First-principles data

Formula	Space group	Method	Cell parameter a [Å]	Cell length b [Å]	Unit-cell parameter c [Å]
orthorhombic Ru3AuAl4	Pmmm	DFT (r2SCAN)	3.088	4.200	8.474